Na6LiAgS4 (space group C2/m), +2% biaxial strain in the (010) plane | GGA-PBEsol | volume 23.3 Å³/atom
Fe2Ni2O (space group Cmmm) | GGA-PBEsol | density of states within about 0.2 eV of the Fermi level 0.696 states/eV per atom | spin polarisation near the Fermi level -54.02 % | largest spin moment on one atom 2.903 μB